| Compound | Case | Theory | Remark | Most stable defect charge state at the valence-band edge of 4H-SiC [e] | Thermodynamically stable charge state with the Fermi level at the 4H-SiC CBM [e] |
|---|---|---|---|---|---|
| O vacancy with added F near the Al2O3/4H-SiC(0001) interface | depth 0.8 Å in a-Al2O3 from interface 1, on Si-face 4H-SiC (0001) | HSE | one site in one model; shallow levels aren't counted; includes a wider rearrangement of the stack | 1 | -1 |
| C interstitial near the nitrided SiO2–4H-SiC(11-20) interface | bonded to 1 C + 2 Si at q = +2 and to 4 Si at q = -2, 4H-SiC, 0.9 Å from interface 2 | HSE | one site in one model; shallow levels aren't counted; the defect moves or rebonds away from this site | 1 | -2 |